Computed values

[HISS] Sb on Si's site near the interface of SiO2 on Si3N4, 1.3 Å into the amorphous SiO2 from interface 2, at a site bonded to 1 N + 3 O (remark: one site in one model; shallow levels aren't counted): stable charge with the Fermi level at the VBM of amorphous Si3N4 = 1 e, stable charge with the Fermi level at the CBM of amorphous Si3N4 = -1 e